Q: What does r2SCAN meta-GGA give for an O vacancy with 2 N in place of 2 O beside it near the interface of orthorhombic Hf0.5Zr0.5O2(100) on amorphous SiO2 (in o-Hf0.5Zr0.5O2, 0.3 Å away from interface 1) (remark: one site in one model; the defect moves or rebonds away from this site; the same calculation in HSE06 missed its lab check)?
A: The trap level Et(+6/+5) referenced to EV of orthorhombic Hf0.5Zr0.5O2 is 0.29 eV.